| Crystal | Space group | System | Functional | Mean outward shift of the defect site's first shell of neighbours [Å] | Largest shift of a host atom [Å] |
|---|---|---|---|---|---|
| NiCoMg6O8 | P4/mmm | neutral V_O (next to 6 Mg), 32-atom simulation cell | r2SCAN meta-GGA | 0.091 | 0.142 |